Computed values

| Crystal | Case | Method | Remark | Result |
|---|---|---|---|---|
| interstitial B at the NiAl(110)/N-terminated wurtzite AlN(000-1) coincidence interface | Γ = 1/0.93 atoms/nm², 8:11 interface supercell, twisted by 12.4°, AlN lattice strained 3.7% and -2.7% | RPBE | the same calculation in r2SCAN missed its lab check; an idealized interface, with no sites tried inside the AlN; the fracture surfaces are metastable; the conductor would break within itself first | Rice-Wang change in the work of separation per solute atom (negative if embrittling) (solute on the NiAl fracture surface) -0.12 eV |
| Si-terminated CoSi2(111)/Ta-terminated TaN(0001) (WC type) coincidence interface with Zr on the Co site | Γ = 1/0.86 atoms/nm², 7:12 interface supercell, twisted by 10.9°, TaN lattice strained -2.2% and -2.2% | RPBE | the same calculation in r2SCAN missed its lab check; an idealized interface, with no sites tried inside the TaN; the conductor would break within itself first | Rice-Wang change in the work of separation per solute atom (negative if embrittling) (solute on the CoSi2 fracture surface) 0.19 eV |
| Co replacing Si at the Σ5 (210) symmetric tilt boundary about [001] in fluorite-structured NiSi2 | 1.30 nm² per solute atom | PBEsol | not checked against measurements; the fracture surfaces are metastable; the cut leaves faces that lie above the crystal's plain ones | Rice-Wang change in the work of separation per solute atom (negative if embrittling) (solute left where the cleavage finds it) 0.79 eV |
| Mg dopant at the coincident-lattice interphase boundary between Ru(0001) and body-centred cubic Ta(110) | area per solute 0.76 nm², surface cell ratio 6:5, relative rotation 19.5°, residual Ta strain 0.2% / -1.8% | r2SCAN | this method missed its lab check; an idealized interface, with no sites tried inside the Ta; the conductor would break within itself first | Rice-Wang change in the work of separation per solute atom (negative if embrittling) (solute on the Ru fracture surface) -1.35 eV; change in the work of separation per area (solute on the Ru fracture surface) -0.28 J/m² |